InSnTaO$_6$ (space group P4$_2$nm) (temperature: 300) was studied in HSE06 hybrid DFT, where its κ$_{ph}$ at 300 K along the most thermally conductive direction, from the BTE at the HSE06 level equals 16.88 W/m-K, its isotopically pure mean κ$_L$ at 300 K (HSE06, BTE) equals 16.53 W/m-K, its proportion of heat-carrying phonon scattering due to 4-phonon interactions at 300 K (Peierls-Boltzmann equation, HSE06 hybrid functional) equals 4.0 %, its phonon MFP at 50% of cumulative κ$_L$ at 300 K from the HSE06 Boltzmann transport equation equals 62.5 nm, its 300 K lattice thermal conductivity (LTC) along a from the Peierls–Boltzmann equation using HSE06 equals 16.10 W/m-K and its HSE06-BTE κ$_l$ ∥ b at 300 K equals 16.10 W/m-K.

Sn2GeRuS4 (space group P1) (temperature: 300) was studied in HSE06 hybrid DFT, where its κ$_{ph}$ at 300 K along the most thermally conductive direction, from the BTE at the HSE06 level equals 11.00 W/m-K, its isotopically pure mean κ$_L$ at 300 K (HSE06, BTE) equals 10.29 W/m-K, its proportion of heat-carrying phonon scattering due to 4-phonon interactions at 300 K (Peierls-Boltzmann equation, HSE06 hybrid functional) equals 3.0 %, its phonon MFP at 50% of cumulative κ$_L$ at 300 K from the HSE06 Boltzmann transport equation equals 139.6 nm, its 300 K lattice thermal conductivity (LTC) along a from the Peierls–Boltzmann equation using HSE06 equals 10.94 W/m-K and its HSE06-BTE κ$_l$ ∥ b at 300 K equals 8.97 W/m-K.